Computed values

crystal	space group	system	theory	remark	result
F-covered amorphous SiO2 (4.1 F atoms/nm²)	-	ligand transfer F* + BBr3 → Br* + BFBr2, which hands Br to a top Si atom (originally bonded to 3 O and 1 F), lateral cell area of 1.45 nm²	r2SCAN+rVV10	one patch of a glass that a learned potential made; the surface is metastable, as it has a lower form	bromine-silicon distance in the transition-state geometry, for the bond that forms 2.63 angstrom; boron-fluorine distance in the transition-state geometry, for the bond that forms 1.57 angstrom; r(B-Br) at the TS, bond broken 2.07 angstrom; r(F-Si) at the TS, bond broken 1.81 angstrom; minimum possible magnitude of the TS imaginary frequency 102 1/cm
cobalt metal	P63/mmc	under (0001)[2-1-10] shear, all other stress components relaxed	PBEsol	-	minimum acoustic wave modulus ρv_min² (10.5% shear strain) 4.8 GPa
isolated O adatom on the bare RuAl(110) surface	-	-	r2SCAN+rVV10	this method missed its lab check on barriers; the slab's magnetism may be an artefact	minimum activation energy for surface diffusion by hopping 0.746 eV
regular Al-O bond near the interface of an amorphous Al2O3 film on SnO(001)	-	0.4 Å into the amorphous Al2O3 from interface 1, total charge 0, reaction: Al-O + HF → Al-F + H-O	RPBE + transition-state theory with a kT/h prefactor	one path at one site in one model; the bonds that change differ from those named; an end point may not be fully relaxed; may include a change elsewhere in the stack; more than one step, with one saddle converged; HSE06 and r2SCAN have different tops; not checked against measurements	log10 k_−1 (k_−1 in s⁻¹, reverse step, ZPE-corrected) at 125 °C 2.3; log10 k_−1 (k_−1 in s⁻¹, reverse step, ZPE-corrected) at 400 °C 6.9
hexagonal lanthanum sesquioxide	-	Ge–O defect pair (Ge_La–O_i), ground-state structure at each charge state q	DD-r2SCAN	the pair may not be bound; not checked against measurements	charge-state transition level (+/-) referenced to the VBM 2.09 eV; pressure coefficient of the energy separation from the VBM up to the (+1/-1) level 24 meV/GPa; ∂(E_CBM − ε(+1/-1))/∂P -21 meV/GPa
gaseous BMe2(OSiH3)	-	name: dimethyl(siloxy)borane	G0W0@ωB97X-D3(BJ)//ωB97X-D3(BJ)	-	electron binding energy of occupied level 7, numbered downward from the highest with degenerate levels taken together 14.9 eV; electron binding energy of occupied level 8, numbered downward from the highest with degenerate levels taken together 14.9 eV; electron binding energy of occupied level 9, numbered downward from the highest with degenerate levels taken together 14.9 eV; electron binding energy of occupied level 10, numbered downward from the highest with degenerate levels taken together 16.4 eV; electron binding energy of occupied level 11, numbered downward from the highest with degenerate levels taken together 19.2 eV
(001)-oriented polar orthorhombic Hf0.5Zr0.5O2 (space group Pca2_1) between short-circuited (110)-oriented silver electrodes	-	8 cation layers thick, ordered alloy, fcc Ag strained to match the film, abrupt interfaces, single domain, polarization relative to cubic fluorite	PBEsol with a finer k-mesh on r2SCAN+rVV10 geometries	the same calculation in r2SCAN+rVV10 missed its lab check; the electrode is strained by up to 6.8%; an electrode reconstructed; includes any change in the interface's bonding	ferroelectric modulation of the electron barrier height (polarisation away from minus towards the electrode) 0.48 eV
carborundum	P63mc	O substituting for C at the Si-core vacancy-type Frank partial dislocation, 4H, 1/4[0001] Burgers vector, ⟨11-20⟩ line, (0001) fault, lowest core configuration found, one defect per 12.3 Å of dislocation line	r2SCAN	-	d_min(O–X) in bulk, X = any neighboring atom, charge state +2 2.00 angstrom; net charge on the oxygen atom from Löwdin population analysis, for the bulk defect with total charge +2 -0.68 e
Al8SbAs7	F-43m	Rh dopant on an Al site (Rh_Al), site 16e of an ordered alloy, neighbours 3×As and 1×Sb, ⟨d⟩ = 2.49 Å	r2SCAN with HSE06 band edges	less sure for a partly filled d or f shell	charge-state transition level (+/0) referenced to the VBM 0.65 eV; donor ionization energy (+/0) 1.01 eV; acceptor ionization energy (0/-) 1.24 eV; charge-state transition level (0/-) under the CBM 0.42 eV
bare Cu2O(111)	-	F atom (bonded to C; one of 6 alike) of intact adsorbed hexafluoroacetylacetone (enol), coverage 0.81 per nm²	r2SCAN+rVV10	another termination may be more stable; the surface is metastable, as it has a lower form; includes a rearrangement of the slab; at best metastable, as a reacted form is lower	d_F-C 1.36 angstrom; height above the topmost non-hydrogen atom of the adsorbate-free surface 1.7 angstrom
In-Ga-Zn oxide (amorphous, 2:3:1 metal atomic ratio)	-	O atom (neighbours Ga at 1.90 Å (which has 4 O), Ga at 1.90 Å (4 O), Zn at 2.00 Å (4 O), Zn at 2.15 Å (4 O)), non-defective cell, melt-quench realization 8, spectrum broadened by 1 eV, photon energies calibrated using the experimental ZnO peak	LAK with a full core hole on r2SCAN geometries	such values missed their lab check; a learned potential made the glass	O K-edge absorption onset at a cross section of 0.25 Mb 533.06 eV; spectral centroid Ec of the oxygen K-edge absorption in the range 528 to 548 eV 538.61 eV; O K-edge XANES peak energy (peak 1 of 2) 535.2 eV; photon energy of O K-edge absorption peak 2 of 2 540.9 eV
zirconium(III) nitride	Fm-3m	Be_i migration	optB86b-vdW on r2SCAN geometries	not checked against measurements	Em (3D) 1.30 eV; solution energy at the highest saddle point, relative to bulk Be 5.75 eV